First-principles data

Task: estimate the r²SCAN result for Mn migration by the interstitial mechanism in HfB2 (P6/mmm) (remark: not checked against measurements; may not be converged with the cell's size).
Answer: solution energy at the highest saddle point, relative to bulk Mn 10.60 eV